## Cl-decorated V_N near the interface between Si3N4 and the polar Al0.25Ga0.75N surfaces, within Al0.25Ga0.75N at 1.4 Å from interface 1, formed by Si3N4 and the metal-polar (0001) surface of Al0.25Ga0.75N
HISS results
remark: one site in one model; shallow levels aren't counted
q (E_VBM ≤ EF ≤ E_CBM, Al0.25Ga0.75N): 2 e